[PBEsol] tetragonal Cu3Sn in I4/mmm, (100) surface plane, 5.7 Å film (remark: doubtful): electronic DOS in a window of about ±0.2 eV centered on the Fermi energy = 0.445 states/eV per atom
[HSE06] CoNi4 in I4/m, (110) surface, 7.8 Å film: work function φ = 4.13 eV
[PBEsol+D3(BJ)] hexagonal tin arsenide in P63/mmc, (10-10) surface plane, 13.7 Å film (remark: doubtful: it includes the strain energy of another functional's geometry): surface energy = 0.89 J/m2
[HISS] rhombohedral La2PtPd in R-3m, (11-20) surface plane, 8.4 Å film (remark: doubtful: it includes the strain energy of another functional's geometry): surface energy = 0.97 J/m2
[PBEsol] α-TiAu, rhenium incorporated on the gold sublattice, 1 in 16: substitutional energy = 1.77 eV
[optB88-vdW] tetragonal yttrium oxychloride, (100) surface plane, 5.8 Å film: ionization energy = 6.07 eV
[HSE06] monoclinic ordered In0.6Ga0.4P0.6Sb0.4 in Cm, (010) surface plane, 6.3 Å film: calculated smallest direct gap = 1.269 eV
[r²SCAN+SOC] trigonal HfZrCN in P3m1, phosphorus incorporated on the carbon sublattice (site 1 of 3), 16.7% P: electronic DOS in a window of about ±0.4 eV centered on the Fermi energy = 0.241 states/eV per atom
[HSE06] breyite (CaSiO3) in P-1, Pd substituting for Si (site 2 of 3), 1 in 6 (remark: doubtful: a label or description may not fit the structure that was computed): average distance from the dopant site to its 4 nearest neighbors = 1.971 Å
[PET-OMAD-S (machine-learned potential)] tetragonal Ir4PtAl5 in P4/mmm (remark: doubtful: it relaxed to a cell whose proportions differ from the given one's by over 8%): lowest ω_opt(Γ) (< 0 if imaginary) = 61.41 cm⁻¹
[PBEsol] Ru3Co5 in Cmm2: electronic DOS in a window of about ±0.4 eV centered on the Fermi energy = 1.290 states/eV per atom, spin polarisation in the vicinity of the Fermi level = 3.29 %, largest local magnetic moment (spin contribution) = 1.147 μB
[PET-OMat-S (machine-learned potential)] monoclinic RbCaH6N3 in C2/c, neutral hydrogen vacancy (site 2 of 3), 44-atom cell, from the pure elements (remark: doubtful: it relaxed to a cell whose proportions differ from the given one's by over 8%): energy of formation = 2.31 eV
[HISS] Nb8RuAl3C4 in Imm2: electronic DOS in a window of about ±0.4 eV centered on the Fermi energy = 0.271 states/eV per atom
[HSE06] AgCuBiO4 in Imma, neutral Bi interstitial, 28-atom cell, from the pure elements (remark: doubtful: it includes the strain energy of another functional's geometry): energy of formation = 0.34 eV
[LDA] Ni6In2BiSb in P-6m2, neutral Ni vacancy (next to 2 In, 6 Ni and 3 Sb), 30-atom cell: electronic DOS in a window of about ±0.4 eV centered on the Fermi energy = 0.622 states/eV per atom
[PBEsol] trigonal InAl5N6 in P3m1, neutral nitrogen vacancy (site 6 of 6), 48-atom cell (remark: doubtful): total spin magnetic moment of the cell = 0.187 μB, largest local magnetic moment (spin contribution) = 0.019 μB